HSE06 run on ZrTiZnGa [I-4m2], (100) surface, 8.3 Å film finished: D(E) averaged from about 0.2 eV below to about 0.2 eV above E_F = 0.765 states/eV per atom
HSE06 run on Ti2RuNi2Al5 [P4/mmm] finished: D(E) averaged from about 0.2 eV below to about 0.2 eV above E_F = 0.400 states/eV per atom